First-principles data

[DFT (r2SCAN)] Ta₃RuSe₈ in Cm, #8, neutral Ta vacancy (V_Ta) (site 1 of 2), 24-atom supercell, referenced to the pure elements (remark: doubtful: it includes the strain energy of another functional's geometry): formation enthalpy = 5.04 eV
[optB88-vdW] Sr₃AlO in Pm3̄m, #221, neutral Sr vacancy (V_Sr), 40-atom supercell, referenced to the pure elements (remark: doubtful): formation enthalpy = 1.99 eV
[DFT (r2SCAN)] ZrTiW₂Si₈ in C222, #21, neutral W vacancy (V_W), 24-atom supercell, referenced to the pure elements: formation enthalpy = 2.78 eV
[MACE-MPA-0 (machine-learned potential)] Zr₄GaSnC₂ in P6̄m2, #187, neutral antisite Zr on the Ga sublattice (Zr_Ga), 32-atom supercell, referenced to the pure elements: formation enthalpy = 1.38 eV
[DFT-LDA] La₂CoCuC in P4/mmm, #123, neutral Co vacancy (V_Co), 30-atom supercell, referenced to the pure elements (remark: doubtful: it includes the strain energy of another functional's geometry): formation enthalpy = 3.19 eV
[DFT-LDA] Ba2CaMg3 in P4/mmm, neutral B interstitial, 24-atom cell, from the pure elements: formation enthalpy = 1.72 eV
[DFT (r2SCAN)] In₄Sb₃Se in I4̄2m, #121, neutral antisite In on the Se sublattice (In_Se), 32-atom supercell, referenced to the pure elements: formation enthalpy = 0.19 eV
[DFT (PBEsol)] Sr₂Ta₅O₉ in P4/mmm, #123, neutral O vacancy (V_O) (site 1 of 4), 32-atom supercell, referenced to the pure elements: formation enthalpy = 6.14 eV
[optPBE-vdW] TaNbC in P3m1, #156, neutral C vacancy (V_C), 27-atom supercell, referenced to the pure elements (remark: doubtful: it includes the strain energy of another functional's geometry): formation enthalpy = 2.91 eV
[r2SCAN+SOC] Sc4MoAl3 in I4/mmm, neutral Al vacancy (8-fold site), 32-atom cell, from the pure elements (remark: doubtful: it includes the strain energy of another functional's geometry): formation enthalpy = 2.39 eV
[DFT (PBEsol)] SiAs, neutral Si vacancy (V_Si) (site 3 of 3) in a sheet, 36-atom simulation cell, As-rich chemical potentials: formation enthalpy = 1.88 eV
[PET-MAD-S 1.6 (machine-learned potential)] YIrZn in Cmcm, #63, neutral antisite Y on the Zn sublattice (Y_Zn), 36-atom supercell, referenced to the pure elements: formation enthalpy = 0.49 eV
[DFT (PBEsol)] AmCl₃ in P6₃/m, #176, neutral Li interstitial defect (Liᵢ), 24-atom supercell, referenced to the pure elements (remark: doubtful): formation enthalpy = -2.93 eV
[DFT (r2SCAN)] Hf₄InGeN₂ in P6̄m2, #187, neutral N vacancy (V_N), 32-atom supercell, referenced to the pure elements: formation enthalpy = 4.29 eV
[DFT (r2SCAN)] GaAl₃N₄ in Cc, #9, neutral Al vacancy (V_Al) (site 2 of 3), 32-atom supercell, referenced to the pure elements (remark: doubtful): formation enthalpy = 9.10 eV
[hybrid DFT (HSE06)] CaMgAl4 in F-43m, neutral Al vacancy, 48-atom cell, from the pure elements (remark: doubtful: it includes the strain energy of another functional's geometry): formation enthalpy = 0.77 eV
[BEEF-vdW] La2IrAgZn in P-1, neutral Ag-on-Ir antisite, 30-atom cell, from the pure elements (remark: doubtful: it includes the strain energy of another functional's geometry): formation enthalpy = 1.38 eV
[r2SCAN+D3(BJ)] ZrNbTe₄ in C2/m, #12, neutral antisite Zr on the Nb sublattice (Zr_Nb), 36-atom supercell, referenced to the pure elements: formation enthalpy = -1.71 eV
[MACE-MPA-0 (machine-learned potential)] SnSi₆ in C2/m, #12, neutral Sn vacancy (V_Sn), 42-atom simulation cell, Sn-rich chemical potentials: formation enthalpy = 1.46 eV
[r2SCAN+SOC] Mg₁₄InGa in P4/mmm, #123, neutral N interstitial defect (Nᵢ), 64-atom supercell, referenced to the pure elements (remark: doubtful: it includes the strain energy of another functional's geometry): formation enthalpy = -1.54 eV
[SCAN] Sc₃Rh₂PdGa₃ in P31m, #157, neutral antisite Rh on the Ga sublattice (Rh_Ga), 27-atom supercell, referenced to the pure elements (remark: doubtful: it includes the strain energy of another functional's geometry): formation enthalpy = 0.67 eV
[hybrid DFT (HSE06)] Sr₂ZnGa₄Ge₃ in P4̄m2, #115, neutral native Zn interstitial (Znᵢ), 40-atom supercell, referenced to the pure elements (remark: doubtful: it includes the strain energy of another functional's geometry): formation enthalpy = 2.10 eV
[DFT (PBEsol)] Rh₃Ni₃Cu₂Al₈ in P4/mmm, #123, neutral antisite Rh on the Al sublattice (Rh_Al) (14-fold site), 32-atom supercell, referenced to the pure elements: formation enthalpy = 1.32 eV
[DFT (r2SCAN)] GaAl4Se7 in Pmn21, neutral Al-on-Se antisite (site 1 of 4), 24-atom cell, from the pure elements: formation enthalpy = 1.88 eV